{"formula": "low-density amorphous InGaZnO4 (5.24 g/cm³)", "case": "O atom (bonded to 3 Ga at 1.87 to 1.91 Å), non-defective cell, melt-quench realization 4", "xc": "LAK on r2SCAN geometries", "remark": "such values missed their lab check; a learned potential made the glass", "¹⁷O quadrupole coupling C_Q (eQV_zz/h) [MHz]": 5.36}